Computed values

Within PBEsol on HSE06 geometries, C on O's site next to Ga on Al's site in α-Al2O3 [R-3c] (charge 0, spin 1, about C1 symmetry) (remark: such values missed their lab check; not corrected for spin contamination; values under 150 MHz may be the supercell's) is found to have a ZFS parameter D (spin-spin only) of 18127 MHz and a magnitude of the zero-field splitting parameter E (spin-spin contribution only) of 145 MHz. C on Si's site next to a vacancy of Si in 3C-SiC [F-43m] (3C polytype, charge -1, spin 3/2, about Cs symmetry) was studied in PBEsol on HSE06 geometries (remark: such values missed their lab check; not corrected for spin contamination; values under 150 MHz may be the supercell's; D's sign means little), where its ZFS parameter D (spin-spin only) equals -271 MHz and its magnitude of the zero-field splitting parameter E (spin-spin contribution only) equals 78 MHz.